DFT results

1. wurtzite CdS (P63mc), (10-10) surface, 7.1 Å film: DFT-r2SCAN surface energy 0.40 J/m2
2. Al7P2As5 (R3m), Sn substituting for As (site 4 of 5), 1 in 15: DFT-PBE substitution energy 2.44 eV
3. 3C-GaP, (110) surface plane, 7.8-Å-thick slab: DFT-PBEsol electron affinity 4.24 eV; vs observed: electron affinity 3.45 eV (single crystal, (110) face, cleaved surface, approximate preliminary value, photoemission)
4. monoclinic CoMo2S4 (C2/m), (100) surface plane, 11.0-Å-thick slab: DFT-PBEsol mean distance to the nearest neighbour 2.253 Å, distance between the film's outermost nuclei 10.13 Å, shortest distance between two atoms 2.183 Å
5. wurtzite AlN (P63mc), point defect In_Al, substituted fraction x = 1/18: SCAN (remark: doubtful: it includes the strain energy of another functional's geometry) substitution energy 3.86 eV
6. alpha-MoSi2 (I4/mmm): DFT-PBE (remark: doubtful: it includes the strain energy of another functional's geometry) energy of formation -0.42 eV/atom; vs observed: formation enthalpy -31.48 kcal/mol (298 K)
7. face-centered cubic Pt, (110) surface plane, 15.2-Å-thick slab: r2SCAN+rVV10 density of states within about 0.2 eV of the Fermi level 1.712 states/eV per atom
8. tetragonal AlNiCoTi (P4mm), (110) surface plane, 4.1-Å-thick slab: DFT-PBE work function 4.12 eV